Computed values

Calculations on chalcopyrite AgAlS2 (I-42d) with MS0 yield a theoretical lowest direct bandgap of 2.567 eV. When AgAlS2 (I-42d) is measured, the band gap is 3.13 eV (chalcopyrite).